Within DFT-PBEsol, Cu$_2$Sr$_2$PAs [P$\bar{6}$m2] is found to have a lowest optical phonon at the zone centre (negative if imaginary) of 87.32 cm⁻¹.
Mg$_2$SrH$_6$ [P$\bar{3}$1m] (-0.75% biaxial strain in the (11-20) plane) was studied in hybrid DFT (HSE06), where its lowest optical phonon at the zone centre (negative if imaginary) equals 108.7 cm⁻¹.
MoNbS$_3$Se [P3m1] was studied in r2SCAN+D3(BJ), where its lowest optical phonon at the zone centre (negative if imaginary) equals 26.56 cm⁻¹.
Mo4RhPt3 [Amm2] was studied in PET-OMat-S (machine-learned potential), where its lowest optical phonon at the zone centre (negative if imaginary) equals 93.30 cm⁻¹.
Al$_2$CuIr [Fm$\bar{3}$m] was studied in HISS, where its lowest optical phonon at the zone centre (negative if imaginary) equals 121.6 cm⁻¹.
SnMgPb$_2$S$_4$ [P2/m] was studied in PET-OMAD-S (machine-learned potential), where its lowest optical phonon at the zone centre (negative if imaginary) equals 41.55 cm⁻¹.
Within DFT-PBEsol, Rh2ZnAl [P4/mmm] is found to have a lowest optical phonon at the zone centre (negative if imaginary) of 141.1 cm⁻¹.
NiNb$_5$ [Cmmm] (-1% biaxial strain in the (001) plane) was studied in MACE-MPA-0 (machine-learned potential), where its lowest optical phonon at the zone centre (negative if imaginary) equals 94.28 cm⁻¹.
Within DFT-PBEsol, Sr$_2$SbSnAs [P2$_1$/m] is found to have a lowest optical phonon at the zone centre (negative if imaginary) of 39.64 cm⁻¹.
Within DFT-PBEsol, ordered Zn$_{0.5}$Hg$_{0.5}$Te [P3m1] (+3% biaxial strain in the (11-20) plane) is found to have a lowest optical phonon at the zone centre (negative if imaginary) of 20.92 cm⁻¹.
Within PET-MAD-S 1.6 (machine-learned potential), AuPtScMg [F$\bar{4}$3m] (on the lattice of MgScPtCu) is found to have a lowest optical phonon at the zone centre (negative if imaginary) of 80.69 cm⁻¹.
BaSrCa<sub>2</sub>P<sub>2</sub>O [I4mm] (uniaxially strained by -0.5% along [001]) was studied in DFT-PBEsol, where its lowest optical phonon at the zone centre (negative if imaginary) equals 80.30 cm⁻¹.
Within DFT (r2SCAN), Fe$_3$MoSi$_2$ [P4/mmm] (+0.8% uniaxial strain along [001]) is found to have a lowest optical phonon at the zone centre (negative if imaginary) of 146.6 cm⁻¹.
Within DFT (r2SCAN), KBrF$_2$ [P6$_3$/mmc] is found to have a lowest optical phonon at the zone centre (negative if imaginary) of -25.78 cm⁻¹, a mean electronic relative permittivity of 2.155, a long-wavelength refractive index (mean over directions) of 1.468 and a birefringence (extraordinary less ordinary index) of 0.222.
SrClBr [R$\bar{3}$m] was studied in hybrid DFT (HSE06), where its lowest optical phonon at the zone centre (negative if imaginary) equals 58.95 cm⁻¹.
Within MACE-MPA-0 (machine-learned potential), Ga$_2$Ir$_2$YMg [P$\bar{3}$m1] (+1% biaxial strain in the (0001) plane) is found to have a lowest optical phonon at the zone centre (negative if imaginary) of 49.43 cm⁻¹.
Within DFT (r2SCAN), Ga$_3$N$_2$As [P3m1] (-2% biaxial strain in the (10-10) plane) is found to have a lowest optical phonon at the zone centre (negative if imaginary) of 41.78 cm⁻¹.
Within DFT (r2SCAN), coesite (SiO$_2$) [C2/c] (+0.5% biaxial strain in the (010) plane) is found to have a lowest optical phonon at the zone centre (negative if imaginary) of 76.90 cm⁻¹, a mean electronic relative permittivity of 2.533 and a long-wavelength refractive index (mean over directions) of 1.591. Experiment gives unstrained SiO2 (amorphous) an electronic permittivity of 2.25. Experiment gives unstrained SiO2 (coesite, monoclinic, C2/c) a refractive index of 1.599 (at 589 nm).
Within MACE-MPA-0 (machine-learned potential), NiAs-type TiS (-2.4% biaxial strain in the (10-10) plane, other dimensions held) is found to have a lowest optical phonon at the zone centre (negative if imaginary) of 226.4 cm⁻¹.
Within PET-OMAD-S (machine-learned potential), Cd4SnS5 [I4/mmm] (at 0.5 GPa) is found to have a lowest optical phonon at the zone centre (negative if imaginary) of 38.21 cm⁻¹.
Within DFT-PBEsol, VFeF$_6$ [Fm$\bar{3}$m] (on the lattice of FeNbF6) (remark: doubtful: the cells may be in different spin or electronic states, so their differences needn't come from the stated change) is found to have a lowest optical phonon at the zone centre (negative if imaginary) of -815.9 cm⁻¹.
Within MACE-MPA-0+D3(BJ) (machine-learned potential), 1T-PtS$_2$ (+3.38% shear strain between [1-100] and [0001]) is found to have a lowest optical phonon at the zone centre (negative if imaginary) of 275.9 cm⁻¹.
InZn$_2$CdSr [Imm2] was studied in DFT-PBEsol, where its lowest optical phonon at the zone centre (negative if imaginary) equals 55.47 cm⁻¹, its electron-phonon coupling constant λ equals 0.513 and its electrons' mean free path at 300 K equals 7.526 nm.
Within hybrid DFT (HSE06), ordered Zn$_{0.5}$Mg$_{0.5}$ [R$\bar{3}$m] is found to have a lowest optical phonon at the zone centre (negative if imaginary) of 65.61 cm⁻¹.